{"formula": "HgCd3Te4", "sg": "P-43m, No. 215", "xc": "r²SCAN+rVV10", "pressure dependence ∂νi/∂P of the highest-frequency vibration [cm-1/GPa]": 7.2, "mode gamma of the highest-energy phonon": 2.00, "minimum of −∂ln ωi/∂ln V over modes with ωi ≥ 50 cm-1": 1.4, "B0 [GPa]": 43}
{"formula": "Cd2P3I", "sg": "C2/c", "case": "at 600 K", "xc": "r²SCAN", "50% thermal conductivity accumulation frequency [1/cm]": 30, "90% thermal conductivity accumulation frequency [1/cm]": 144}